Simulation summary

optB88-vdW on rev-vdW-DF2 geometries predicts that an ordered monolayer of the alcohol C12H26O (R-OH → RO* + H*, R = dodecyl, H* on a surface anion) on bare tetragonal SrTiO3(001), TiO2-ended (3.3 molecules per nm², 1 per cell) (remark: this kind of calculation missed its lab check; such changes were mostly too negative) has a WF shift vs. uncoated substrate (flat-band vacuum-level step) of -0.64 eV.
HSE06 gives an H-occupied O vacancy in amorphous In-Ga oxide with In:Ga = 1:5 (average over 10 sites with 3 Ga around the site) (remark: a learned potential made the glass; not checked against measurements) a reaction energy per H for filling the vacancy from H$_{2}$ gas (negative = favorable), charge state +2 when empty and +1 when filled, Fermi level at the CBM of -0.64 eV.
PBEsol on HSE06 geometries predicts that the $\mathrm{Zr_{Hf}}$–$\mathrm{Zr_{Hf}}$ center in polar orthorhombic HfO$_{2}$ (#29) (q = -1, S = 1/2, approximately C1 symmetry) (remark: the electron may be partly the host's own) has a total spin population on the Hf atoms of 0.15 electrons, a total spin population on the O atoms of 0.32 electrons and a total spin population on the Zr atoms of 0.53 electrons.
transition-state theory on RPBE//r2SCAN+rVV10 predicts that the etch step (*O)3Si(OCH3) + HF(g) → (*O)3SiF + CH3OH(g) (HF replacing OCH3) on α-cristobalite SiO$_{2}$(101) with 4.9 OCH$_{3}$ per nm² (1.63 nm² surface cell) (remark: r2SCAN+rVV10 missed its lab check on barriers) has a log base 10 of the number of barrier crossings per second per open site from the gas at 25 °C and 1 Torr of -18.0, a log base 10 of the number of barrier crossings per second per open site from the gas at 250 °C and 1 Torr of -9.4 and a log base 10 of the number of barrier crossings per second per open site from the gas at 600 °C and 1 Torr of -4.8.